DFT results

- Ni2Zr2GeSb (Fdd2, No. 43), Ta atom occupying a Zr lattice site (TaZr), substituted fraction x = 1/8: r2SCAN+rVV10+SOC density of states within about 0.4 eV of the Fermi energy 0.446 states/eV per atom
- Ga2Na2GeSe6 (Fdd2, No. 43), In atom occupying a Ge lattice site (InGe), substituted fraction x = 1/4: r2SCAN+rVV10 substitutional energy 0.30 eV
- Ni2RhIr(100) surface (I-4m2, No. 119), 3.6 Å thick layer: r2SCAN+rVV10 calculated bandgap 0.00 eV
- Co21B6Sn2 (Fm-3m, No. 225): r2SCAN density of states within about 0.4 eV of the Fermi energy 0.919 states/eV per atom, spin polarization around the Fermi energy -55.84 %, largest single-site spin moment (m_max) 2.093 Bohr magnetons
- Ti3Cu4Al2 (P-3m1), (11-20) surface, 4.2 Å film: HSE06 calculated bandgap 0.00 eV
- TiTe (P4/nmm, No. 129), nanosheet, 3-layer stack: r2SCAN+D3(BJ) density of states within about 0.2 eV of the Fermi energy 0.706 states/eV per atom
- SnHfS2Te2 (P-3m1, No. 164), neutral H interstitial (H(i)), supercell size: 24 atoms: HSE06+D3(BJ) density of states within about 0.4 eV of the Fermi energy 0.174 states/eV per atom
- AlPdPt2 (Fmmm, No. 69), Ga atom occupying an Al lattice site (GaAl), substituted fraction x = 1/8: r2SCAN unit-cell parameter a 7.658 Å, b-axis lattice constant 7.701 Å, lattice parameter c 7.969 Å, doped-site bond distance d_avg, averaged over the 12 nearest neighbours 2.768 Å, atomic volume change ΔΩ/Ω_0 0.166 %
- Sn2ZnSr(010) surface (P2_1/m, No. 11), 11.3 Å thick layer: BEEF-vdW (remark: doubtful: it includes the strain energy of another functional's geometry) surface formation energy 0.49 J/m^2
- Sc2Pd2Pt2Zn3 (Cm): r2SCAN volume 15.6 A^3/atom
- perovskite LuLaO3: OFR2 strong-absorption onset (α = 10 μm⁻¹) 4.574 eV, reflectivity at 589 nm 14.91 %, index of refraction at 589 nm 2.258, optical extinction coefficient at a wavelength of 589 nm 0.000, index of refraction at 193 nm 2.825, optical extinction coefficient at a wavelength of 193 nm 0.996
- YSi3 (I4/mmm), Cd substituting for Y (site 2 of 2), 1 in 8: v2-sregTM (remark: doubtful) density of states within about 0.4 eV of the Fermi energy 0.366 states/eV per atom
- As2Se3 (C2/m), Sc substituting for As (6-fold site), 1 in 12: LDA (remark: doubtful: it includes the strain energy of another functional's geometry) substitutional energy -3.87 eV
- CuCs5Sb2(11-20) surface (R-3m, No. 166), 15.9 Å thick layer: HSE06 average nearest-neighbour interatomic distance 3.287 Å, film thickness measured between the outermost atomic centers 14.07 Å, minimum atomic pair distance r_min 2.513 Å
- PtVNb14 (P4/mmm, No. 123), Ti atom occupying a Nb lattice site (Ti(Nb)) (site 1 of 5), substituted fraction x = 1/28: r2SCAN density of states within about 0.4 eV of the Fermi energy 1.069 states/eV per atom
- Al2GaCuRh2Hf3 (Cm, No. 8): r2SCAN unit-cell parameter a 7.199 Å, b-axis lattice constant 12.41 Å, lattice parameter c 3.319 Å